{"compound": "MnCa2S3", "space_group": "P-3m1", "method": "MACE-MPA-0 (machine-learned potential)", "remark": "not the ground state", "heat of formation [eV/atom]": -1.60}
{"compound": "Mo3Si5Ge", "space_group": "C2", "method": "PBEsol", "minimum optical phonon frequency ω_min at the Γ point (imaginary modes negative) [1/cm]": 166.4}